Simulation summary

r²SCAN predicts that YNp5P6 [C2/m, no. 12] has a DOS at E_F with SOC of 0.32 per eV per atom.
r2SCAN with spin–orbit coupling gives RaPa2S6 [P-31m, no. 162] a valence-band spin-splitting energy of 0.00 meV, a VB spin-splitting coefficient α of 0.00 eV Å, a conduction-band spin splitting of 0.00 meV and a SOC-induced spin-splitting parameter α (conduction band) of 0.00 eV Å.
r2SCAN+rVV10 predicts that Cs4Al2S5 [P-1] has a mean atoms-in-molecules (AIM) basin volume for Cs of 38.2 Å3, a mean atoms-in-molecules (AIM) basin volume for Al of 5.2 Å3 and a mean atoms-in-molecules (AIM) basin volume for S of 37.9 Å3.
HSE gives Ba11(CN2)2N6 [P4_2/mnm, no. 136] a theoretical minimum direct band gap of 1.59 eV and a theoretical energy gap including spin-orbit interaction of 1.18 eV.
r²SCAN predicts that Mg3Pt2Au [P4/mmm, no. 123] has a colour parameter L* of 87, a colour parameter a* of 2, a CIELAB b* of 2 and a C* value in CIELAB color space of 3.
r²SCAN predicts that ZrNb2Ru3 [P4/mmm, no. 123] has an interband ε_2 at 0.5 eV of 81, an interband ε_2 at 0.75 eV of 41, an interband ε_2 at 1 eV of 28, an interband ε_2 at 1.25 eV of 21, an interband ε_2 at 1.5 eV of 19 and an interband ε_2 at 2 eV of 24.
r2SCAN+U predicts that NaAgNpCl6 [P-31c, no. 163] has a first-neighbor distance r(Np–Cl) of 2.62 Å, a first-neighbor distance r(Ag–Cl) of 2.77 Å and a first-neighbor distance r(Na–Cl) of 2.78 Å.
r²SCAN predicts that Cu5Zn4Al [P4/mmm] (remark: metallic, and in good metals electrons carry most of the heat) has a B/G of 3.09, a longitudinal acoustic velocity of 4.93 km s⁻¹, a shear wave velocity of 2.34 km s⁻¹, an average sound velocity of 2.63 km s⁻¹, a Θ_D of 338 K and a minimum lattice contribution to the thermal conductivity of 0.99 W m-1 K-1.